Calculations on rhombohedral RaCaSe2 (R-3m) with PET-MAD-S 1.6 (machine-learned potential) yield a Voigt–Reuss–Hill shear modulus of 26.10 GPa, an aggregate Young's modulus Y (VRH) of 64.49 GPa, a c11 of 70.69 GPa, a c12 of 22.81 GPa, a c13 of 27.53 GPa and a c33 of 68.85 GPa.
Calculations on rhombohedral In4BAs4Sb (R3m) (P = 3 GPa) with PBEsol yield a calculated band-gap energy of 0.00 eV.